Calculated properties

Formula  Space group  System  Functional  Remark  Result
one added water molecule (whole or as two hydroxyls) in amorphous In-Zn oxide (In:Zn = 2:1)  -  at a site beside a void where it rests at charge 0 as two hydroxyls, with O bonded to In at 2.19 Å, In at 2.22 Å, In at 2.29 Å, and O bonded to In at 2.14 Å, In at 2.22 Å, In at 2.50 Å  r²SCAN  a learned potential made the glass; not checked against measurements, and a related check on crystals missed; one site in one model  reaction energy for dissociation of the molecule into two hydroxyls -0.32 eV
Cl-covered Si(001)-2×1, with one Ge atom just under the site  -  reaction H2(g) + Cl* → H* + HCl(g) (exchange with a surface group; the two bonds swap partners) at a surface Si atom, 2.36 nm² slab cell  RPBE//r2SCAN+rVV10  not checked against measurements  transition-state energy relative to the adsorbed state 2.36 eV; ΔE‡ measured from the infinitely separated reactants 2.36 eV; Eb,rev referenced to the adsorbed products 1.82 eV
V_O defect in the interface region of a-HfO2 on a-InGaZn4O7  -  0.1 Å into the amorphous InGaZn4O7 from interface 2, total charge +2, reaction: H in the O vacancy + H on a nearby anion → the vacancy + H2  HISS + transition-state theory with a kT/h prefactor  one path at one site in one model; not checked against measurements  log10(kf/s⁻¹) with zero-point energy correction at 125 °C -0.3; log10(kf/s⁻¹) with zero-point energy correction at 400 °C 5.3
monoclinic hafnium(IV) oxide  P21/c  substitutional Fe impurity at the Hf site, charge -2, spin 2, about C1 symmetry, nucleus: Fe with 6 O at 2.09 to 2.32 Å, part of the defect and with the most spin  DD-PBE0 on HSE06 geometries  -  N↑ − N↓ in the atom's Voronoi cell 3.726 electrons
*TaF5 + *AlI2 → *TaF4 + *AlFI2 on Al-terminated Al3Ta(110)  -  -  optB88-vdW//rev-vdW-DF2  this method puts whole depositions too far uphill  reaction energy with each species adsorbed separately -0.77 eV
F segregant at the coincidence interface between Mo(110) and β-Si3N4(0001)  -  substituting for Mo on the interface plane, one solute atom per 1.05 nm², matched at 15:2 surface cells, rotated by 19.5°, Si3N4 strained by 3.6% and 1.5%  r²SCAN  not checked against measurements; an idealized interface, with no sites tried inside the Si3N4; a lower, rearranged form isn't counted; the solute relaxes over 1 Å off that site  solute segregation energy, referenced to a substitutional site in bulk Mo (negative values favour segregation) -3.85 eV
hydrogen-terminated silicon (110) surface with one H atom on each topmost Si  -  reaction Si-H* + SnCl4 → Si-SnCl3* + HCl, surface cell area 1.25 nm², p = 10 Pa  transition-state theory on rev-vdW-DF2//r2SCAN+rVV10  this method missed its lab check on sticking probabilities; with estimated vibrations  base-10 logarithm of the unimolecular rate constant from the adsorbed state in s⁻¹ at 250 °C -3.7
BN  F-43m  W on B's site  r2SCAN with HSE06 band edges  spin-orbit coupling matters here, and is left out; less sure for a partly filled d or f shell; a charge may not be stable; an unsure finite-size correction; the host's gap may be too narrow  (2+/3+) charge transition level above the VBM 0.27 eV; (2+/3+) charge transition level below the CBM 5.52 eV
Ir(111), with a quarter layer of O in fcc hollows (2×2)  -  O atom (bonded to C; one of 4 alike) of intact adsorbed Mo(CO)6, coverage 0.98 per nm²  r2SCAN+rVV10  partly dissociated, with a bond stretched by over 18%; at best metastable, as a reacted form is lower; a bond of the surface opens  oxygen–carbon bond length 1.14 Å; height above the topmost non-hydrogen atom of the adsorbate-free surface 2.0 Å
cleavage of the Mo(CO)5–Cl bond in gas-phase MoCl(CO)5  -  -  PBE0-D3(BJ)//ωB97X-D3(BJ)  not checked against measurements  bond dissociation energy at 0 K 2.57 eV
germanium–lutetium neutral-atom pair in isolation  -  zero of energy at infinitely separated atoms, lowest electronic state obtained  scalar-relativistic Hartree-Fock  not checked against measurements  interaction potential at an internuclear distance of 0.35 Å 7951.5 eV; interaction potential at an internuclear distance of 0.4 Å 5358.3 eV; interaction potential at an internuclear distance of 0.45 Å 3748.1 eV; interaction potential at an internuclear distance of 0.5 Å 2692.7 eV; interaction potential at an internuclear distance of 0.6 Å 1445.5 eV; interaction potential at an internuclear distance of 0.7 Å 790.8 eV
gaseous SnCl2⁺  -  doublet, cation of: tin dichloride  ωB97X-D3(BJ)  -  E_ZPE 0.057 eV
Ru  P63/mmc  free-standing 1.49 nm thick (0001) film, 7 atomic layers  r²SCAN  -  optimized spacing between layers 1 and 2, counted from the top surface 2.048 Å; optimized spacing between layers 2 and 3, counted from the top surface 2.138 Å; optimized spacing between layers 3 and 4, counted from the top surface 2.142 Å
an isolated pair of neutral Zn and Xe atoms  -  lowest electronic state found, head-on collision, by centre-of-mass energy  scalar-relativistic LDA  not checked against measurements  classical turning point at 1 eV 2.432 Å; classical turning point at 3 eV 2.094 Å; classical turning point at 10 eV 1.734 Å; classical turning point at 30 eV 1.431 Å; classical turning point at 100 eV 1.126 Å; classical turning point at 300 eV 0.886 Å
hydroxylated α-cristobalite SiO2(101) (4.9 OH/nm², single silanols)  -  etch step (*CH2)SiF2(CH3) + HF(g) + NH3(g) → *CH3 + NH3(g) + SiF3(CH3)(g) (HF breaking the last Si-C back bond, with NH3 as the proton's relay), periodic slab with a lateral area of 1.63 nm²  r2SCAN+rVV10  this method missed its lab check on barriers; a higher saddle may lie on the way; the saddle covers only a later part of the step  transition-state energy minus the sum of the isolated reactant energies -0.13 eV
Ba3Al2Sn2  Immm  r2SCAN structure, axes a < b < c  LAK  -  G/A (ballistic) across (111) 0.177 ×10¹⁵ S/m²